Calculated properties

| crystal | symmetry | system | theory | spin population summed over all B atoms [electrons] | spin population summed over all Ge atoms [electrons] | spin population summed over all O atoms [electrons] | spin population summed over all Si atoms [electrons] |
|---|---|---|---|---|---|---|---|
| α-quartz SiO2 | P3221 | B on Si's site next to Ge on Si's site, charge 0, spin 1/2, about C1 symmetry | DFT-HSE06 | 0.00 | -0.01 | 1.01 | 0.00 |